Computed values

Ru2Si in Pnma, interstitial Ru | RPBE (remark: the same calculation in r2SCAN missed its lab check on diffusion in compounds; its lowest form is Ru on Si's site plus Si interstitial; a lower path may exist) | migration barrier along the a axis 1.18 eV | activation energy for diffusion along a (formation + migration), stoichiometric crystal at 300 °C 4.48 eV | E$_{m}$ (∥ a) from the lowest metastable minimum on the path 0.52 eV | E$_{TS}$ for migration along [100], with the unreconstructed defect as the energy zero 0.52 eV
gaseous HfCl4(OMe2), name: tetrachloro(dimethyl ether)hafnium | binary-encounter-Bethe (BEB) theory on Hartree-Fock orbitals with an ωB97M-V threshold (remark: not checked against measurements; Hartree-Fock's electronic state may differ from DFT's) | total electron impact ionisation cross-section at 12 eV 0.258 Å² | total electron impact ionisation cross-section at 15 eV 2.26 Å² | total electron impact ionisation cross-section at 20 eV 7.45 Å² | total electron impact ionisation cross-section at 30 eV 14.7 Å² | total electron impact ionisation cross-section at 50 eV 20.9 Å² | total electron impact ionisation cross-section at 70 eV 22.3 Å²
gas-phase reaction PH2(OSiMe3) → PH2 + OSiMe3 | a collision-limit estimate on PBE0-D3(BJ) (remark: not checked against measurements) | log₁₀ of the upper-bound high-pressure-limit rate coefficient in s⁻¹ at 200 °C -22.3 | log₁₀ of the upper-bound high-pressure-limit rate coefficient in s⁻¹ at 300 °C -15.2 | log₁₀ of the upper-bound high-pressure-limit rate coefficient in s⁻¹ at 400 °C -10.2
wurtzite AlN in P63mc, O on N's site next to a vacancy of Al, charge +1, spin 3/2, about Cs symmetry, nucleus: Al with 4 N at 1.87 to 1.89 Å, 1.89 Å from the atom with the most spin, mean of 2 alike | DD-PBE0 on HSE06 geometries (remark: a state with opposed spins is lower; the ground state is unsure; the isotropic part lacks core polarization) | isotropic component of the aluminum-27 hyperfine interaction -9.75 MHz | ²⁷Al dipolar hyperfine coupling b (A$_{∥}$ = a$_{iso}$ + 2b) 0.30 MHz
hydroxyl-terminated α-Al$_{2}$O$_{3}$(0001) at a bridging OH coverage of 15.3 nm⁻², Hf atom (bonded to 4 O, and to O of the surface) of intact adsorbed Hf(OiPr)4, coverage 0.73 per nm² | r2SCAN ΔSCF on r2SCAN+rVV10 geometries (remark: its lab check passed, but had no case like this; its calibration, in a metal, may not carry over; less sure for a transition metal in a compound) | Hf 4f7/2 core-electron binding energy (CEBE) from the adsorbate-free substrate's vacuum level on a scale anchored to one measured line 20.73 eV
(101) surface of α-cristobalite SiO$_{2}$ with a single-silanol density of 4.9 nm⁻², surface O atom (bonded to 2 Si, and to La of the adsorbate; 1.7 Å below the adsorbate-free surface's top heavy atom) beside the adsorbed product of the step La-O-H* + HfCl4 → La-O-HfCl3* + HCl (earlier: LaCp3 binds at O-H and loses Cp as CpH, then H2O replaces the grafted group's Cp with OH, releasing CpH (twice)), coverage 0.61 per nm² | r2SCAN+rVV10 (remark: the product may have lower forms) | shortest O–Si bond length 1.63 Å | largest bond length d(O–Si) 1.64 Å | O(surface)-La(adsorbate) bond distance 2.86 Å
the gas-phase dissociative electron attachment e⁻ + InMe2(dmae) → InMe(dmae) + CH3⁻, dmae: 2-dimethylaminoethoxo | r2SCAN-D4//ωB97X-D3(BJ) (remark: not checked against measurements) | 0 K thermochemical threshold energy 2.59 eV
diamond (C), Pt on a lattice site, charge -1, 3 unpaired electrons | PBEsol (partly with r2SCAN force constants) + T-matrix (remark: not checked against measurements; leaves out scattering by the defect's spin or reorientation; from a small supercell, whose images affect the defect strongly) | phonon frequency at the scattering resonance 4.6 THz